First-principles data

When a neutral Ni vacancy in NiAl12 (Im-3) (52-atom cell) is calculated with LDA, the density of states within about 0.4 eV of the Fermi energy is 0.393 states/eV per atom. When orthorhombic Co2NiCuAl4 (#25) is calculated with N12, the density of states within about 0.4 eV of the Fermi energy is 0.418 states/eV per atom.